When the band of the C-H stretch of CH bonded to two C and N (2 modes per cell) at the reacting site after the step SiH3(NiPr2) → SiH3* + NiPr2* on Ru(0001) with no preadsorbed species (1.0 nm² cell) is calculated with GGA-PBEsol (remark: the product may have lower forms), the bond length averaged over the stretching bonds is 1.137 Å.
When the gas-phase oxidative addition Mo(CO)5 + H2S → MoH(SH)(CO)5 is calculated with ωB97M-V//ωB97X-D3(BJ) (remark: this method missed its lab check on transition metals' reaction enthalpies; the path may end in a higher isomer of the product), the enthalpy of reaction at 298 K is -51.1 kJ/mol, the Gibbs free energy of the products relative to the reactants at 100 °C and 1 bar is 0.1 kJ/mol, the Gibbs free energy of the products relative to the reactants at 200 °C and 1 bar is 13.8 kJ/mol, the Gibbs free energy of the products relative to the reactants at 300 °C and 1 bar is 27.3 kJ/mol and the Gibbs free energy of the products relative to the reactants at 400 °C and 1 bar is 40.6 kJ/mol.